Computed values

Ti₃Nb₂Ru₅ (P-1) was studied in r²SCAN, where its unit-cell parameter a equals 3.085 Å, its cell length b equals 6.932 Å and its c lattice constant equals 6.987 Å.
Within r²SCAN, NiAuAgIn₂ (P3m1) is found to have a unit-cell parameter a of 4.467 Å, a c lattice constant of 5.509 Å, a crystallographic density D_x of 10.35 g/cm3, a mean NN distance of 2.682 Å and an average distance d_avg from Ni to the 11 nearest atoms of 2.815 Å.
CrRh₃ (Pm-3m) was studied in LDA, where its net magnetization equals 0.25 μ_B/atom.
Be substituting for Ga in zinc-blende GaSb (F-43m) (1 in 16) was studied in r²SCAN+rVV10 (remark: doubtful), where its substitutional energy equals 0.53 eV.
Within r²SCAN+SOC, Pt5InBi (P4/mmm) is found to have an electronic DOS in a window of about ±0.4 eV centered on the Fermi energy of 0.372 states/eV per atom.
Within v2-sregTM, CrRh (P4/mmm) is found to have an electronic DOS in a window of about ±0.2 eV centered on the Fermi energy of 0.858 states/eV per atom and an average band velocity magnitude at E_F of 4.364 10⁵ m/s.
Within r²SCAN, Sc₂CoSi₂ (C2/m) is found to have a unit-cell parameter a of 9.845 Å, a cell length b of 3.939 Å and a c lattice constant of 9.410 Å.
Within HSE06, the (11-20) face of InAl₃N₄ (R3m) (8.0 Å film) is found to have a mean NN distance of 1.870 Å, a z_max − z_min of the slab's atomic positions of 7.068 Å and a shortest nearest-neighbor distance of 1.772 Å.